[r2SCAN+D4+SOC] Al5Ga2Ag [C2/m], Ag(Al)^× (site 4 of 4), 32-site supercell, all Δμ = 0 relative to the elemental phases (remark: doubtful: it includes the strain energy of another functional's geometry): defect formation enthalpy ΔHf = 0.0 eV
[MS2] IrSrSi [P4/nmm], H(i)^×, 24-site supercell, all Δμ = 0 relative to the elemental phases (remark: doubtful: it includes the strain energy of another functional's geometry): defect formation enthalpy ΔHf = -0.7 eV
[r²SCAN] CaSrGe(1 1 0) slab [F-43m], 7.8 Å slab: electron affinity = 3.1 eV
[LDA] Na3Tl2Br5 [C2/m], neutral Br vacancy (6-fold site), 30-atom cell (remark: doubtful: the moment doesn't fit the electron count, so bands are partly filled on this k-mesh): total spin moment per cell = 0.706 μB, highest spin magnetic moment among all atomic sites = 0.057 μB
[HSE06] Zn2MgSe2Te [Cm]: a = 13.87 Å, b = 4.198 Å, lattice constant c = 5.930 Å, crystal density = 4.680 g/cc, average distance from each atom to its closest neighbor = 2.516 Å, ∠(a, c) of the conventional cell = 115.1 deg
[HISS] Cu13Ni2(0 0 1) slab [P-1], 13.9 Å slab: workfunction = 4.4 eV
[HSE06] SnRhTe(1 0 0) slab [P21/c], 11.8 Å slab (remark: doubtful: it includes the strain energy of another functional's geometry): E_surf = 0.7 J/m^2
[MS1] Sn2MoHfSe8, 2D sheet: density of states within about 0.4 eV of the Fermi energy = 0.450 states/eV per atom
[r²SCAN] Cd2Hg4S5Te [P3] (remark: doubtful: the gap is so narrow that the bands may be inverted): mh* (harmonic average over directions) = 0.107 mₑ
[BLYP] WInO4 [P21/c]: calculated Eg = 0.0 eV
[r²SCAN] Al3Cu2 [P-3m1], Zr(Al) (6-fold site), 1 of 27 replaced (remark: doubtful): ΔE_sub = 1.1 eV
[HSE06] Cu4IrNb [F-43m], Nb(Cu)^×, 24-site supercell, all Δμ = 0 relative to the elemental phases (remark: doubtful: it includes the strain energy of another functional's geometry): defect formation enthalpy ΔHf = 2.0 eV
[HSE06] Zn2MgTe3(0 1 0) slab [Cmc21], 11.4 Å slab: calculated Eg = 2.7 eV
[HLE16] Sc3NO3 [P21/m]: mh* (harmonic average over directions) = 1.367 mₑ
[HSE06] Sn2Ag5Pd [P3m1], Sn(i)^×, 32-site supercell, all Δμ = 0 relative to the elemental phases (remark: doubtful: it includes the strain energy of another functional's geometry): defect formation enthalpy ΔHf = 3.4 eV
[PBEsol] GaInBAs3 [P1], In(Ga)^× (site 1 of 2), 24-atom supercell: calculated energy gap between occupied and unoccupied states = 0.000 eV
[HSE03] RuLaGe [P4/nmm]: calculated Eg = 0.0 eV
[WC] C15 ScIr2 [Fd-3m]: density of states within about 0.4 eV of the Fermi energy = 0.803 states/eV per atom
[MS-PBEl] WBa3O6(0 1 0) slab [C2/m], 12.1 Å slab: ionization energy = 4.5 eV
[LDA] AlZr3C2 MAX phase [P63/mmc], Cd(Zr) (6-fold site), 1 of 18 replaced (remark: doubtful: it includes the strain energy of another functional's geometry): ΔE_sub = 6.2 eV
[HSE06] Al2ZnTi5 [C2/m], Pb(Al), 1 of 8 replaced: density of states within about 0.4 eV of the Fermi energy = 0.713 states/eV per atom
[HSE06] CaCuBi [P4/nmm], Sn substituting for Bi, 1 in 8: density of states within about 0.4 eV of the Fermi energy = 0.123 states/eV per atom
[r²SCAN] CrNaSe2 [P-3m1]: highest spin magnetic moment among all atomic sites = 3.086 μB; vs experiment: CrNaSe2 (R-3m): ordered moment 2.36 μB (for Cr, powder neutron diffraction)
[r2SCAN+rVV10] GaPtSi(1 0 1) slab [P4/nmm], 10.1 Å slab (remark: doubtful: it includes the strain energy of another functional's geometry): E_surf = 1.2 J/m^2
[PBEsol] MoHfN2 [P-6m2]: B0 = 259 GPa
[OFR2] NbTa2Sb [P42/mmc], Cr(Nb), 1 of 8 replaced: density of states within about 0.4 eV of the Fermi energy = 0.505 states/eV per atom
[r²SCAN] Pt3FeY2Si4 [C222], Ga(Si) (site 1 of 3), 1 of 12 replaced: a = 5.745 Å, b = 5.747 Å, lattice constant c = 10.05 Å, average distance from the dopant site to its 4 nearest neighbors = 2.500 Å, per-atom volume change ΔV/V0 = 0.473 %
[optB88-vdW] Mo3WSe6Te2 [Pmm2], Br(Te), 1 of 4 replaced: calculated largest eigenvalue gap in the neighborhood of the Fermi level = 0.676 eV, calculated energy gap between occupied and unoccupied states = 0.000 eV
[HSE06] HfZr2NbN4 [R-3m], (11-20) surface, 4.8 Å film (remark: doubtful: it includes the strain energy of another functional's geometry): E_surf = 2.8 J/m^2
[LDA] layered hexagonal MoMgN2, Te(Mg), 1 of 8 replaced (remark: doubtful): calculated largest eigenvalue gap in the neighborhood of the Fermi level = 0.252 eV
[PBEsol] CuIr4Ca2Ge3 [C222], Si(Ge) (4-fold site), 1 of 9 replaced: density of states within about 0.4 eV of the Fermi energy = 0.397 states/eV per atom
[r²SCAN] TiLiRb2Cl6 [P-3m1], Rb(i)^×, 30-site supercell, all Δμ = 0 relative to the elemental phases: defect formation enthalpy ΔHf = -0.3 eV